When a (010)-oriented surface of GaAl2P2As in Imm2 (11.8 Å film) is calculated with HSE06@PBE, the theoretical Eg^dir is 2.413 eV.

We ran vdW-DF-C09 on a (001) film of RbBr (rubidium bromide) (about 10 Å thick, with K for the outermost Rb) and found that its theoretical Eg^dir is 4.558 eV.